First-principles data

At the DFT-r2SCAN level, LaZnSn (P-6m2) shows a DOS at EF of 0.62 per eV per atom.
At the DFT-r2SCAN level, Ti2PdZn3 (Cmmm) shows a DOS at EF of 0.42 per eV per atom.
At the DFT-r2SCAN level, IrGa (C2/m) shows a DOS at EF of 0.22 per eV per atom.
At the DFT-r2SCAN level, Cr2Ni9Al (P4/mmm) shows a DOS at EF of 0.98 per eV per atom.
According to DFT-r2SCAN, Ca2IrZn3 (R-3m) has a DOS at EF of 0.58 per eV per atom.
At the DFT-r2SCAN level, La5Y5Sc2 (C2/m) shows a DOS at EF of 1.08 per eV per atom.
According to DFT-r2SCAN, Ta6NbW3 (P21/m) has a DOS at EF of 0.95 per eV per atom.
According to DFT-r2SCAN, Ti2CoP (P21/m) has a DOS at EF of 0.70 per eV per atom.
According to DFT-r2SCAN, Sc6Ir5Cu (Cmmm) has a DOS at EF of 0.41 per eV per atom.
At the DFT-r2SCAN level, LaMg2SnSi (I4mm) shows a DOS at EF of 0.49 per eV per atom.
At the DFT-r2SCAN level, Ba3IrIn2 (C2/c) shows a DOS at EF of 0.73 per eV per atom.
At the DFT-r2SCAN level, Rh3Zn2Ga (P4/mmm) shows a DOS at EF of 0.33 per eV per atom.